Simulation summary

| crystal | space group | case | method | remark | result |
|---|---|---|---|---|---|
| TaNbWMo | P-43m | - | HSE12s | - | density of states within about 0.4 eV of the Fermi energy 0.658 states/eV per atom |
| ZrAuSn | Pnma | - | TM | - | volume per atom 20.3 Å^3/atom |
| LiYTi$_{2}$O$_{6}$ | R3 | uniaxial [11-20] strain of +1%, laterally clamped | DFT (r2SCAN) | doubtful | hole conductivity effective mass (directional harmonic mean) 6.656 m_e |
| In$_{3}$B$_{2}$P$_{5}$ | P4/mmm | - | DFT (r2SCAN) | - | heat of formation 0.54 eV/atom |
| C6HCl2N3O6 | C2 | at 1.5 GPa | CAM-B3LYP | - | calculated minimum vertical band gap 6.694 eV |
| Zr2TiVS8 | P-3m1 | at 4 GPa | HSE06+D3(BJ) | - | magnetization M 0.09 μB/atom |
| MgZr$_{3}$N$_{4}$ | Pm-3m | - | DFT (r2SCAN) | - | calculated density 6.289 g/cm³; mean distance to the closest neighbouring atom 2.269 Å; cell parameter a 4.538 Å; average distance from the Zr site to its 6 nearest neighbors 2.269 Å |
| ReNiSn | P-42m | - | DFT (r2SCAN) | - | volume per atom 16.6 Å^3/atom |
| FeRuPt$_{4}$Ni$_{4}$ | P4mm | under biaxial strain of +1.5% in the (110) plane | mBEEF | - | magnetization M 0.76 μB/atom |
| NiPt3Si8 | Pm-3m | - | DFT (PBEsol) | doubtful: two programs disagree under PBEsol | 193 nm refractive index 1.961 |
| CsMnFeO$_{6}$ | P-31c | - | DFT (PBEsol) | not the ground state | density of states within about 0.4 eV of the Fermi energy 0.396 states/eV per atom; spin polarization near the Fermi level 29.93 %; maximum site-projected spin moment 1.866 Bohr magnetons; energy relative to the P-31m ordering -1.111 meV per atom |
| FeCoPd4Si10 | C2/m | - | PET-OMat-S (machine-learned potential) | - | heat of formation -0.13 eV/atom |
| NbWMn₂ | Fm3̄m | - | DFT (PBEsol) | without LO-TO splitting | highest Γ-point phonon frequency 249 cm^-1 |
| W$_{2}$Nb$_{2}$C$_{3}$ | C2/m | - | DFT (r2SCAN) | - | volume per atom 12.0 Å^3/atom |
| Sc$_{5}$Sb$_{4}$S | I4/mmm | - | DFT (r2SCAN) | - | compression modulus 74 GPa |
| USn | P4/mmm | - | PET-OMat-S (machine-learned potential) | doubtful: it relaxed to a cell whose proportions differ from the given one's by over 8%; without LO-TO splitting | highest Γ-point phonon frequency 154 cm^-1 |